{"formula": "orthorhombic Cs6Ni5F16(010) slab", "sg": "Cmce, No. 64", "xc": "r²SCAN", "E_surf [J/m^2]": 0.24}
{"formula": "orthorhombic Sc2SiS", "sg": "Cmcm, No. 63", "xc": "Boltzmann equation in r²SCAN+rVV10", "remark": "without scattering by electrons; metallic, and in good metals electrons carry most of the heat; the lattice part leaves out scattering by electrons, so may be too high", "electronic thermal conductivity at room temperature from the Wiedemann–Franz law (r2SCAN) [W/(m·K)]": 19.00, "ratio of maximum to minimum directional lattice thermal conductivity at room temperature from the Boltzmann transport equation with the r2SCAN functional": 2.03, "lowest principal lattice thermal conductivity at room temperature from the phonon Boltzmann equation with r2SCAN force constants [W/(m·K)]": 11.06, "average lattice thermal conductivity at room temperature from the Boltzmann transport equation with r2SCAN [W/(m·K)]": 18.19, "average lattice thermal conductivity at room temperature for a grain size of 20 nm (r2SCAN+rVV10) [W/(m·K)]": 6.53}
{"formula": "LuPdAl", "sg": "P-62m", "xc": "Eliashberg theory (on r²SCAN's linear response, with PBEsol's spin-orbit correction)", "r2SCAN electronic specific heat coefficient γ, including any spin-orbit correction [mJ/(mol K²)]": 5.81, "superconducting transition temperature from anisotropic Eliashberg theory in r2SCAN, including any correction for spin-orbit coupling [K]": 0.6, "dimensionless e-ph coupling constant": 0.46, "superconducting T_c within the isotropic approximation to Eliashberg theory [K]": 0.5, "clean-limit London penetration depth [nm]": 51, "clean-limit coherence length (r2SCAN, with any SOC correction) [nm]": 1039}
{"formula": "rhombohedral Zr3N2", "sg": "R-3c, No. 167", "xc": "r²SCAN", "energy width of the hyperbolic regime [eV]": 0.00, "chroma C*": 5, "CIELAB L*": 70, "a*": 5, "CIELAB b*": 0.0, "plasma energy (minimum over polarisation directions) [eV]": 2.69}
{"formula": "tetragonal CuGa2AsTe2", "sg": "I-4m2, No. 119", "xc": "r²SCAN+rVV10", "r2SCAN-BTE phonon thermal conductivity at room temperature, maximised over all directions [W/(m·K)]": 15.96}
{"formula": "orthorhombic BiMg2InN4", "sg": "Pmn21, No. 31", "xc": "r²SCAN", "optical dielectric constant calculated with r2SCAN": 7.03}
{"formula": "tetragonal LaNi2Si2", "sg": "P4/nmm, No. 129", "xc": "r²SCAN", "total magnetic moment per atom [μB per atom]": 0.00}
{"formula": "orthorhombic DyMnFe(101) slab", "sg": "Imma, No. 74", "xc": "r²SCAN", "E_surf [J/m^2]": 1.53}
{"formula": "CuInSeS", "sg": "I212121", "xc": "HSE06", "formation energy [eV per atom]": -0.61}
{"formula": "orthorhombic Zr4SiC3", "sg": "Cmcm, No. 63", "xc": "r²SCAN", "ratio of the two largest principal plasma energies (smaller/larger)": 1, "flat-surface solar absorptance [%]": 51, "luminous transmittance in daylight (200 nm film) [%]": 0.00, "Q_LSP (−ε′/ε″) at 555 nm": 0.00, "power reflection coefficient at 555 nm [%]": 50, "reflectance difference between polarizations at 555 nm [points]": 9}
{"formula": "monoclinic In2V2O7", "sg": "C2/m, No. 12", "xc": "an independent-particle absorption spectrum (r²SCAN, shifted to HSE06's gap)", "Δn(ω→0) in the IPA": 0.917, "spread in the absorption edge across light polarizations [eV]": 0.24, "independent-particle refractive index in the long-wavelength limit": 2.36, "ε_∞ (IPA)": 5.59, "photovoltaic efficiency limit for an absorber thickness of 50 nm [%]": 12.2, "calculated offset of the absorption edge above E_g [eV]": 0.19}
{"formula": "BiGa2S4", "sg": "P4/nnc", "xc": "AMSET without the carriers' screening of phonons (r²SCAN's bands fitted to HSE06's, with spin-orbit coupling)", "relative contribution of polar optical phonons to electron scattering in the pure crystal at 600 K [%]": 96, "ratio of the maximum n-type power factor along the best axis to the worst-axis power factor at the same carrier concentration (AMSET, 600 K)": 1.3, "maximum n-type power factor along the best axis at 600 K (AMSET) [μW/(cm K²)]": 1.5, "n-type electrical conductivity from AMSET at a carrier density of 10¹⁹ cm⁻³ and T = 600 K [S/cm]": 1, "electron mobility at n = 10¹⁹ cm⁻³ and 600 K (AMSET) [cm²/(V s)]": 1}
{"formula": "BiIn2Te3", "sg": "Immm", "xc": "r²SCAN+rVV10, from the Fermi surface", "⟨ħω_p⟩ [eV]": 4.22}
{"formula": "tetragonal VPd", "sg": "P4/mmm, No. 123", "xc": "PBEsol", "ρ_calc [g cm⁻³]": 9.60, "decomposition energy ΔE_d (compound minus competing phases) [meV atom⁻¹]": 32, "density of states at the Fermi energy [per eV per atom]": 0.91}
{"formula": "tetragonal ordered ZnGe0.5Si0.5P2", "sg": "I-4, No. 82", "case": "temperature: 500", "xc": "r²SCAN", "lattice thermal conductivity along the c axis at 500 K (BTE, r2SCAN) [W/(m·K)]": 16.36}
{"formula": "triclinic BiZn2VO6", "sg": "P-1, No. 2", "case": "temperature: 900, bands: hse06, doping: 19", "xc": "Boltzmann transport with scattering in proportion to the density of states (r²SCAN's bands fitted to HSE06's, with spin-orbit coupling)", "n-type Seebeck coefficient S (10¹⁹ cm⁻³, 900 K, DOS-proportional scattering) [uV/K]": -603, "S (p = 10¹⁹ cm⁻³, T = 900 K, 1/τ ∝ DOS) [uV/K]": 527}